Simulation summary

A neutral Mg vacancy in Mg3Y3RhAgCu (P3) (27-atom cell) was studied in r2SCAN meta-GGA, where its density of states within about 0.4 eV of the Fermi energy equals 0.719 states/eV per atom.
The Te_Mo^0 defect (site 3 of 4) in triclinic Mo2RuTe4 (P1) (28-atom supercell, referenced to the pure elements) was studied in PET-OMAD-S (machine-learned potential), where its defect formation enthalpy ΔH_f equals 3.02 eV.
tetragonal Sc2RhPd (P4/mmm) was studied in DFT (PBEsol), where its elastic-constant Debye temperature T_D equals 322.1 K.
A (100) film of NbPt6Ni2 (about 11 Å thick (on the ordered crystal's own axes), with Au for the outermost Pt) was studied in DFT (PBEsol), where its average nearest-neighbour interatomic distance equals 2.623 Å, its thickness between the outermost atoms equals 10.21 Å and its nearest-neighbor distance between a substituted site and the rest of the film equals 2.684 Å.
Ni substituting for Pt (next to 1 Mg and 11 Pt) in MgPt8 (I4/mmm) (1 in 24) was studied in r2SCAN meta-GGA, where its substitution energy equals 0.28 eV.
The v_Na^0 defect in rhombohedral NaLi4NBr2 (R-3m) (32-atom supercell, referenced to the pure elements) was studied in DFT-LDA (remark: doubtful: it includes the strain energy of another functional's geometry), where its defect formation enthalpy ΔH_f equals 1.71 eV.
Within HSE06 hybrid DFT, the v_Ta^0 defect in hexagonal Ta2BP (P63/mmc) (32-atom supercell, referenced to the pure elements) (remark: doubtful: it includes the strain energy of another functional's geometry) is found to have a defect formation enthalpy ΔH_f of 6.44 eV.
Within r²SCAN+SOC, rhombohedral HfZn3Ga3 (R-3m) (remark: doubtful: it includes the strain energy of another functional's geometry) is found to have a ΔH_f of -0.19 eV/atom.
The v_O^0 defect (next to 3 Co and 1 Ni) in orthorhombic NiCo2O4 (Imma) (28-site supercell) was studied in optPBE-vdW (remark: doubtful), where its density of states within about 0.4 eV of the Fermi energy equals 0.599 states/eV per atom, its spin polarization around the Fermi energy equals -54.19 %, its total spin moment m_s of the cell equals 7.997 μB and its largest local magnetic moment (spin contribution) equals 2.366 μB.
The Al_Ti defect in C15 TiCo2 (1 out of 8) was studied in MS1 (remark: doubtful: it includes the strain energy of another functional's geometry), where its substitution energy equals 0.17 eV.
Li substituting for Hg in Cd3HgS2Se2 (R3m) (1 in 4) was studied in HSE06 hybrid DFT, where its substitution energy equals -0.49 eV.
Within PET-MAD-S 1.6 (machine-learned potential), the Cl_F defect (3-fold site) in beta-BaZrF6 (1 out of 24) is found to have a substitution energy of 2.78 eV.
Within HSE06 hybrid DFT, monoclinic Y4Bi2AsTe (P2/m) is found to have a density of states within about 0.4 eV of the Fermi energy of 0.264 states/eV per atom.
monoclinic Y2Sc2GeBiTe2 (P2/m) was studied in HSE06 hybrid DFT, where its ΔH_f equals -1.23 eV/atom.
Within SG4, monoclinic Sb6Te3Se (Pm) is found to have a volume per atom of 28.9 Å³ per atom.
A (010) slab of monoclinic Ag2SiTe3 (P21/c) (film thickness 10.9 Å) was studied in HSE06 hybrid DFT, where its calculated min. direct gap equals 1.513 eV.
A (11-20) slab of hexagonal Ta4GaAlC2 (P-6m2) (film thickness 6.2 Å) was studied in r2SCAN meta-GGA, where its average nearest-neighbour interatomic distance equals 2.233 Å, its film thickness t from the outermost nuclear positions equals 4.610 Å and its shortest nearest-neighbor distance equals 2.047 Å.
The O_S defect (next to 2 Cu and 2 Ge) in orthorhombic Cu2GeS3 (Imm2) (1 out of 15) was studied in HISS, where its density of states within about 0.4 eV of the Fermi energy equals 0.008 states/eV per atom.
Within HSE06 hybrid DFT, the (100) surface of Pt2Sn (I4/mmm) (5.9 Å film) (remark: doubtful: it includes the strain energy of another functional's geometry) is found to have a surface formation energy of 1.41 J/m².
A (110) slab of tetragonal Ba3MgAg2 (P4/mmm) (film thickness 5.7 Å) was studied in SevenNet-l3i5 (machine-learned potential), where its surface formation energy equals 0.20 J/m².
C substituting for N (3-fold site) in KH8N3 (C2221) (1 in 18) was studied in DFT (PBEsol), where its total spin moment m_s of the cell equals 1 μB and its largest local magnetic moment (spin contribution) equals 0.206 μB.
Ga2TeSe (P3m1) was studied in MS2 (remark: doubtful: it includes the strain energy of another functional's geometry), where its ΔH_f equals -0.43 eV/atom.
Within r2SCAN meta-GGA, the Cl_S defect (next to 4 Cd) in rhombohedral Cd3HgS2Te2 (R3m) (1 out of 8) is found to have a lattice constant a of 4.442 Å, a cell length c of 43.27 Å, a ⟨d⟩ from the doped site to its 4 NNs of 2.861 Å and a relative change in volume per atom of 2.061 %.
The O_i^0 defect in cubic Nb15In (Pm-3m) (indium-rich, 32 atoms/cell) was studied in DFT (PBEsol), where its defect formation enthalpy ΔH_f equals -3.48 eV.